| formula | symmetry | case | functional | remark | largest spin moment on one atom [μB] |
|---|---|---|---|---|---|
| CoW3 | Pm-3n, No. 223 | using the V3Co cell parameters | r²SCAN | doubtful: two programs disagree under PBEsol | 1.026 |